Computed values

According to r2SCAN+rVV10, an O atom (bonded to V; accepting an H bond from O) of intact adsorbed VOCl3 on α-cristobalite SiO2 (101) with silanol number αOH = 4.9 nm⁻² (single silanols) (coverage 0.61 × 10¹⁴ cm⁻²) has a length of the O–V bond of 1.57 Å, a d(H···A) of the H-bond accepted from O of 2.11 Å and a vertical position with respect to the top non-H surface atom prior to adsorption of 0.9 Å.